Q: What does DFT-LDA give for the perovskite polymorph of BaSnO₃ ((001) film at +2% biaxial strain, space group Fmmm, pseudocubic axes a ≤ b, single domain at 0 K and fixed strain) (remark: not checked against measurements; its symmetry isn't settled)?
A: The average static dielectric constant is 22.0, the static relative permittivity along the film normal is 18.6, the static κ along the a axis is 23.2, the static dielectric constant along b is 24.3 and the static permittivity εc is 18.6.

Q: What does GGA-PBEsol give for defective SrHfO₃ in the perovskite structure with 2 H_int and 1 strontium vacancy per 8-formula-unit cell (most favorable arrangement found, cell and ions relaxed, space group Pm, pseudo-cubic axes with a ≤ b ≤ c, monodomain fixed-strain response at 0 K) (remark: the same calculation in r2SCAN+rVV10 missed its lab check)?
A: The average static dielectric constant is 28.1, the static κ along the a axis is 28.9, the static dielectric constant along b is 27.8 and the static permittivity εc is 27.5.

Q: What does DFT-LDA give for polar orthorhombic (Pca21) HfO2 ((001) film at 0% biaxial strain) (remark: not checked against measurements)?
A: The orientationally averaged static dielectric constant, clamped cell is 21.1, the ε⊥ (static, normal to the film plane, fixed strain) is 20.9, the one third of the trace of the optical dielectric tensor is 5.16, the static k value along the long a-axis at fixed strain is 19.0, the ε22^S (static) is 23.5 and the static dielectric constant along the polar c axis at fixed strain is 20.9.

Task: estimate the r2SCAN+rVV10 with PBEsol's Born charges and ε∞ result for anatase TiO₂:Sr (1 Sr replacing Ti, 1 O vacancy, 16-formula-unit cell) (lowest arrangement found, stress-free, space group Pm, the ideal anatase cell's axes a ≤ b, single domain at 0 K and fixed strain) (remark: this method missed its lab check; the cell is polar, so this may be a frozen ferroelectric's response).
Answer: average static dielectric constant 41.4, static κ along the a axis 38.0, static dielectric constant along b 63.2 and static permittivity εc 22.9

Task: estimate the GGA-PBEsol result for polar orthorhombic (Pca21) Hf0.5Zr0.5O2 with Sr on 3.12% of the cation sites and compensating vacancies on 1.56% of the O sites ((001) film at +3% biaxial strain, one quasi-random Zr16Hf15SrO63 cell) (remark: not checked against measurements).
Answer: orientationally averaged static dielectric constant, clamped cell 29.5, ε⊥ (static, normal to the film plane, fixed strain) 30.7, one third of the trace of the optical dielectric tensor 5.24, static k value along the long a-axis at fixed strain 23.3, ε22^S (static) 34.7 and static dielectric constant along the polar c axis at fixed strain 30.7

Task: estimate the r²SCAN result for P21/c HfO₂ with 12.5% of the cations replaced by La, charge-balanced by O vacancies at 3.12% site concentration (lattice-matched to the polar phase's (111) plane under +2% biaxial strain, own minimum-energy orientation, cation disorder from a single Hf₂₈La₄O₆₂ SQS) (remark: not checked against measurements).
Answer: orientationally averaged static dielectric constant, clamped cell 20.2, static κ normal to the film at fixed strain, with the long axis about 55° and the 2-fold axis about 55° off the film normal and the normal in the obtuse angle 20.5, one third of the trace of the optical dielectric tensor 4.59, lowest principal low-frequency permittivity at constant strain, electronic plus ionic 17.5, second-largest principal static permittivity at constant strain 20.4 and largest principal static εr at constant strain 22.6

Task: estimate the GGA-PBEsol result for perovskite KTaO3 ((001) film at -2% biaxial strain, space group P4mm, pseudocubic axes a ≤ b, single domain at 0 K and fixed strain) (remark: the same calculation in r2SCAN+rVV10 missed its lab check; the cell is polar, so this may be a frozen ferroelectric's response; the soft mode is very sensitive to the pseudopotentials).
Answer: average static dielectric constant 42.1, static relative permittivity along the film normal 27.6, static κ along the a axis 49.4, static dielectric constant along b 49.4 and static permittivity εc 27.6

Q: What does r²SCAN give for t-phase ZrO₂ (P42/nmc) with 3.12% Ba (cation-site basis) and 1.56% compensating O vacancies (O-site basis) (lattice-matched to the polar phase's (111) plane under -1% biaxial strain, own minimum-energy orientation, cation disorder from a single Zr₃₁BaO₆₃ SQS) (remark: the same calculation in r2SCAN+rVV10 missed its lab check; the tetragonal cell is distorted, and is tetragonal only on average; linear only in small fields)?
A: The orientationally averaged static dielectric constant, clamped cell is 38.2, the strain-clamped static relative permittivity normal to the film, c axis at about 55° to the normal is 39.3, the lowest principal low-frequency permittivity at constant strain, electronic plus ionic is 20.5, the second-largest principal static permittivity at constant strain is 46.0 and the largest principal static εr at constant strain is 48.2.